DFT results

Within GGA-PBEsol, the Al_Pb defect in Ni2PbPtO6 [R3] (on 1 of 4 sublattice sites) is found to have a density of states within about 0.4 eV of the Fermi level of 0.379 states/eV per atom, a spin polarisation near the Fermi level of -28.22 %, a net spin moment of the cell of 1.055 μB and a largest spin moment on one atom of 1.310 μB.
Pb on the Ta site ($\mathrm{Pb_{Ta}}$) in Ta$_4$N$_5$ [I4/m] (1 out of 16) was studied in HSEsol, where its density of states within about 0.4 eV of the Fermi level equals 0.158 states/eV per atom.
AuPd$_4$Sn [Pm] was studied in MS-PBEl, where its density of states within about 0.4 eV of the Fermi level equals 0.506 states/eV per atom.
Neutral Al on the Zn site ($\mathrm{Al_{Zn}}$) in Ti$_2$ZnAl [P4/mmm] (cell size N$_{atoms}$ = 32) was studied in GGA-PBEsol, where its density of states within about 0.4 eV of the Fermi level equals 0.918 states/eV per atom.
Within HSE, Ba4CuPt7 [Cmm2] (close pair) is found to have a density of states within about 0.4 eV of the Fermi level of 0.364 states/eV per atom.
Within optB88-vdW, Hf2Si [I4/mcm] is found to have a density of states within about 0.4 eV of the Fermi level of 0.471 states/eV per atom.
A neutral Ir vacancy in Ta7Ir [Pm-3] (32-atom cell) was studied in GGA-PBEsol, where its density of states within about 0.4 eV of the Fermi level equals 0.969 states/eV per atom.
Within r²SCAN, TaNb3C5 [Cm] is found to have a density of states within about 0.4 eV of the Fermi level of 0.363 states/eV per atom and an energy of mixing from Ta4C5 and Nb4C5 in the I4/m structure of 0.262 meV/atom.
Pb on the Ti site ($\mathrm{Pb_{Ti}}$) in D019 Ti$_3$In (1 out of 18) was studied in r²SCAN (remark: doubtful: the average over energy may be far from the value at the Fermi level itself, and can even change the other way), where its density of states within about 0.4 eV of the Fermi level equals 1.109 states/eV per atom.
A neutral vacant Mo site ($\mathrm{Va_{Mo}}$) in VMo$_2$NbO$_8$ [Cmmm] (cell size N$_{atoms}$ = 24) was studied in HSE (remark: not the ground state), where its density of states within about 0.4 eV of the Fermi level equals 0.105 states/eV per atom, its spin polarisation near the Fermi level equals 50.17 %, its net spin moment of the cell equals 4 μB and its largest spin moment on one atom equals 1.553 μB.
Ca6As3O2 [Fmmm] was studied in DFT-LDA, where its density of states within about 0.4 eV of the Fermi level equals 0.526 states/eV per atom.
Neutral Ag on the Se site ($\mathrm{Ag_{Se}}$) in Y$_4$AgSeS$_2$ [P2/m] (cell size N$_{atoms}$ = 32) was studied in GGA-PBEsol, where its density of states within about 0.4 eV of the Fermi level equals 0.529 states/eV per atom.